DFT results

compound & symmetry & case & method & remark & result \\
\hline
GaAl₂Ag₃Sc₃Li₃ & Imm2, orthorhombic & (001) biaxial strain, ε = -0.5% & DFT (PBEsol) & - & volume 16.3 Å³/atom \\
InRu₂Cr & R-3m, rhombohedral & - & DFT (PBEsol) & not the ground state & density of states within about 0.4 eV of the Fermi level 1.015 states/eV per atom; shear modulus (Hill average) 85.64 GPa; Young's modulus (Hill average) 228.0 GPa; elastic constant C11 344.7 GPa; elastic constant C12 178.9 GPa; elastic constant C13 154.2 GPa \\
Mg4LaAg & P4/mmm & - & AM05 & - & formation energy -0.11 eV/atom \\
AgK₂SbO₄ & I-4, tetragonal & (001) biaxial strain, ε = +1% & HSE06 hybrid DFT & - & theoretical band gap 2.52 eV \\
Sn₃Si₆C & Imm2, orthorhombic & at 2 GPa & HSE06 hybrid DFT & - & volume 21.2 Å³/atom \\
PbCs₂Se₂O₈ & R-3m, rhombohedral & keeping the Rb₂PbSe₂O₈ lattice & HSE06+BSE & - & binding energy of the lowest direct exciton 1.375 eV; energy of the lowest bright exciton 4.357 eV; refractive index at 589 nm with excitons 1.978 \\
Ge5Sn3 & R3m & - & rev-vdW-DF2 & doubtful: it includes the strain energy of another functional's geometry & formation energy 0.05 eV/atom \\
AlB2-type magnesium diboride & P6/mmm, hexagonal & - & DFT (PBEsol) & - & lowest optical phonon at the zone centre (negative if imaginary) 340.6 cm⁻¹ \\
Ca2SnO4 & Pbam & - & HSE06 hybrid DFT & - & formation energy -2.53 eV/atom \\
LaBiGa2O6 & R3 & - & r2SCAN meta-GGA & without LO-TO splitting & highest zone-center phonon 707 cm-1 \\
SnBa₆S₈ & Fm-3m, cubic & - & TM & - & electron effective mass 0.39 m_e \\
SrIn2I4 & C2/m & - & rev-vdW-DF2 & - & volume 42.1 Å³/atom \\
Ba₄SeTe₃ & Cmmm, orthorhombic & - & PET-MAD-S 1.6 (machine-learned potential) & - & formation energy -2.22 eV/atom \\
Au₄RbKCs₂Se₄ & Imm2, orthorhombic & - & vdW-DF3-opt2 & doubtful: it includes the strain energy of another functional's geometry & formation energy -0.72 eV/atom \\
InRbI₂ & C2/c, monoclinic & - & PET-OMat-S (machine-learned potential) & - & elastic Debye temperature 92.18 K \\
TaSn₂Se₄Te₂ & C2/m, monoclinic & (001) biaxial strain, ε = -1% & rVV10 & - & lattice constant a 13.90 Å; lattice constant b 3.781 Å; lattice constant c 9.738 Å; density 6.502 g/cm³; mean distance to the nearest neighbour 2.723 Å; shortest distance from Se to its first shell of neighbours 2.637 Å \\